First-principles data

Compound & Symmetry & Theory & Result \\
\hline
red bronze KMo$_{3}$O$_{9}$ & C2/m & DFT (LDA) & net moment 0.00 μB/atom \\
full-Heusler Co$_{2}$VGa & - & DFT (LDA) & spin moment of Co 0.84 μB; spin moment of V 0.26 μB \\